Task: estimate the result of a mean-field microkinetic model on r²SCAN+rVV10//rev-vdW-DF2 (worse than guessing on published processes) for thermal ALD of NiAl on Al-terminated NiAl(100) from Ni(tmeda)Cl2, then AlI3, then H2 (doses: 10 Pa for 2 s then 100 Pa for 10 s then 100 Pa for 10 s, with 5 s purges, tmeda: tetramethylethylenediamine) (remark: this model missed its lab check; growth from the precursor alone may be false; the precursor already loosens a ligand as it lands; the model has no sink for the precursor's carbon, so any that stays limits growth; the precursor may be bound too weakly, as this method favours another spin; no growth of NiAl; that may be false, as this functional puts deposition too far uphill).
Answer: net Al growth per cycle (200 °C) 0.00 atoms/nm² and net Ni growth per cycle (200 °C) 0.0076 atoms/nm²

Task: estimate the result of a mean-field microkinetic model on optB88-vdW//rev-vdW-DF2 (worse than guessing on published processes) for thermal ALD of CuAl2 on Al/Cu-terminated θ-CuAl2(101) from [CuI]3, then Al(CH3CH(CH2)CH3)3 (doses: 10 Pa for 2 s then 100 Pa for 10 s, with 5 s purges) (remark: this model missed its lab check; growth may be false or begin too cold, as the functionals may put it too far downhill; growth from the precursor alone may be false; saturation is unsure, as dense layers rebuild the surface; unlimited, CVD-like growth from an endless supply of gas, off the film's composition; the co-reactant alone keeps depositing its own metal).
Answer: net Al growth per cycle (300 °C) 120000 atoms/nm², net Cu growth per cycle (300 °C) 13000 atoms/nm², net Al growth per cycle (400 °C) 2.4e+06 atoms/nm² and net Cu growth per cycle (400 °C) 78000 atoms/nm²

Q: What does a mean-field microkinetic model on optB88-vdW//rev-vdW-DF2 (worse than guessing on published processes) give for thermal ALD of CuAl on Al/Cu-terminated η2-CuAl(001) (axes b < c < a) from [CuCl]3, then Al(CH3)3, then H2 (doses: 10 Pa for 2 s then 100 Pa for 10 s then 100 Pa for 10 s, with 5 s purges) (remark: this model missed its lab check; growth may be false or begin too cold, as the functionals may put it too far downhill; growth from the precursor alone may be false; saturation is unsure, as dense layers rebuild the surface; self-limited growth, off the film's composition, with solid C favoured)?
A: The net Al growth per cycle (100 °C) is 0.00 atoms/nm², the net Cu growth per cycle (100 °C) is 5.4 atoms/nm², the net Al growth per cycle (300 °C) is 0.69 atoms/nm² and the net Cu growth per cycle (300 °C) is 6.0 atoms/nm².

Q: What does a mean-field microkinetic model on optB88-vdW//rev-vdW-DF2 (worse than guessing on published processes) give for thermal ALD of ZrAl3 on Al-terminated D023-ZrAl3(110) from Zr(CH3O)(MeCp)2(CH3), then AlI3, then H2 (doses: 10 Pa for 2 s then 100 Pa for 10 s then 100 Pa for 10 s, with 5 s purges) (remark: this model missed its lab check; the model has no sink for the precursor's carbon, so any that stays limits growth; saturation is unsure, as dense layers rebuild the surface; etching, with solid ZrC favoured; that may be false, as this functional puts deposition too far uphill)?
A: The net Al growth per cycle (300 °C) is -5.9 atoms/nm² and the net Zr growth per cycle (300 °C) is -2.0 atoms/nm².

Task: estimate the result of a mean-field microkinetic model on rev-vdW-DF2 (worse than guessing on published processes) for thermal ALD of Ni2Al3 on Al-terminated Ni2Al3(10-11) using NiCl2 and then AlH(CH3)2 (doses: 10 Pa for 2 s then 100 Pa for 10 s, with 5 s purges) (remark: this model missed its lab check; growth may be false or begin too cold, as the functionals may put it too far downhill; growth from the precursor alone may be false; unlimited, CVD-like growth from an endless supply of gas, off the film's composition, with solid C favoured; the amount may depend on the film's assumed reach; the co-reactant alone keeps depositing its own metal).
Answer: net Al growth per cycle (400 °C) 2.1e+06 atoms/nm² and net Ni growth per cycle (400 °C) 50 atoms/nm²

Q: What does a mean-field microkinetic model on RPBE//rev-vdW-DF2 (worse than guessing on published processes) give for thermal ALD of RuAl on Al/Ru-terminated RuAl(110) from Ru(Me-amd)2(CO)2, then Al(CH3)3 (doses: 10 Pa for 2 s then 100 Pa for 10 s, with 5 s purges, Me-amd: N,N'-dimethylacetamidinate) (remark: this model missed its lab check; the precursor already loosens a ligand as it lands; the model has no sink for the precursor's carbon, so any that stays limits growth; no growth of RuAl, with solid C favoured; that may be false, as this functional puts deposition too far uphill; not yet steady)?
A: The net Al growth per cycle (200 °C) is 0.00 atoms/nm² and the net Ru growth per cycle (200 °C) is 0.00 atoms/nm².

Task: estimate the result of a mean-field microkinetic model on rev-vdW-DF2 (worse than guessing on published processes) for thermal ALD of CoAl on Al/Co-terminated CoAl(110) from Co(CH2CHCH2)(CO)3, then AlCl3, then H2 (doses: 10 Pa for 2 s then 100 Pa for 10 s then 100 Pa for 10 s, with 5 s purges) (remark: this model missed its lab check; growth from the precursor alone may be false; the model has no sink for the precursor's carbon, so any that stays limits growth; unlimited, CVD-like growth from an endless supply of gas, off the film's composition, with solid C favoured).
Answer: net Al growth per cycle (200 °C) 0.010 atoms/nm² and net Al growth per cycle (300 °C) 0.015 atoms/nm²

Q: What does a mean-field microkinetic model on rev-vdW-DF2 (worse than guessing on published processes) give for thermal ALD of Al3Ti on Al-terminated Al3Ti(110) from TiBr4, then AlH(CH3)2 (doses: 10 Pa for 2 s then 100 Pa for 10 s, with 5 s purges) (remark: this model missed its lab check; saturation is unsure, as dense layers rebuild the surface; the cycles deposit an excess of the co-reactant's metal, with solid C favoured; the co-reactant alone keeps depositing its own metal)?
A: The net Al growth per cycle (100 °C) is 2.3 atoms/nm².